Simulation summary

Calculations on Zr2NbTe2 (I4/mmm) with HSE06+D3(BJ) yield a density of states within about 0.2 eV of the Fermi level of 0.399 states/eV per atom. Calculations on the Na-Ca-Bi compound NaCaBi (F-43m) with DFT (LDA) yield a computed band gap of 1.22 eV. With HISS, we obtain for the V-Pd-Ni-Ru compound V2Pd8NiRu (C2/m) (ε_[010] = +2.4%, uniaxial) a density of states within about 0.4 eV of the Fermi level of 0.621 states/eV per atom. With PET-OMat-S+D3(BJ) (machine-learned potential), we obtain for CsRbKSb (F-43m) a lowest optical phonon at the zone centre (negative if imaginary) of 52.42 cm⁻¹. With DD-RSH-CAM, we obtain for the rubidium potassium copper arsenide RbK2Cu3As2 (R-3m) a computed band gap of 2.60 eV. Calculations on InGa3AsBi3 (Amm2) (at the lattice parameters of InAl3AsBi3) with MACE-MPA-0 (machine-learned potential) yield a lowest optical phonon at the zone centre (negative if imaginary) of 33.10 cm⁻¹. With DFT (PBEsol), we obtain for Mo2AlRh (P4/mmm) a resistivity times mean free path, ρλ (in the basal plane) of 9.663 10⁻¹⁶ Ω m² and a resistivity times mean free path, ρλ (along c) of 12.38 10⁻¹⁶ Ω m². With HISS, we obtain for the potassium rubidium chromium hydride KRbCrH5 (Pmmm) (remark: not the ground state) a bulk modulus of 21 GPa. Calculations on the cesium bismuth sulfide CsBiS2 (R3m) with hybrid DFT (HSE06) yield a computed band gap of 1.87 eV. Measurements on CsBiS2 (β, CsSbS2 type, P21/c) find a band gap of 1.43 eV. Calculations on the cesium iridium telluride CsIrTe2 (R-3m) with DD-RSH-CAM yield a computed band gap of 1.57 eV. Calculations on Li2SiSSe2 (Imm2) with PET-OMat-S (machine-learned potential) (remark: without LO-TO splitting) yield a top optical phonon of 473 cm-1. Calculations on K4HClBr2 (P2/m) (+2.25% biaxial strain parallel to (001), zero out-of-plane strain) with TM yield a computed band gap of 3.63 eV. Calculations on CaB2Se4 (Cccm) (at the lattice parameters of CaB2S4) with DFT (PBEsol) yield a lowest optical phonon at the zone centre (negative if imaginary) of 55.84 cm⁻¹. Calculations on MgCd2STe2 (I-4m2) with DFT (LDA) yield an energy of formation of -0.60 eV/atom. With HSE12, we obtain for the barium fluoride Ba2F5 (Ibam) a volume of 17.0 Å³/atom. With hybrid DFT (HSE06), we obtain for Mg6SeSTe4 (C2/m) a volume of 23.6 Å³/atom.